Calculated properties

According to r2SCAN, titanium ruthenium arsenide (TiRuAs) (No. 189) has an electrons per atom (filled shells, Ti 3d) of 2.9, a band centre from the Fermi level (filled shells, Ti 3d) of -2.30 eV, an electrons per atom (filled shells, Ru 4d) of 7.3, a band centre from the Fermi level (filled shells, Ru 4d) of -2.89 eV, an electrons per atom (filled shells, As 4s) of 1.5 and a band centre from the Fermi level (filled shells, As 4s) of -12.76 eV.

According to r²SCAN+rVV10, AsLaSe (No. 62) has an electrons per atom (filled shells, Se 4p) of 4.6 and a band centre from the Fermi level (filled shells, Se 4p) of -2.30 eV.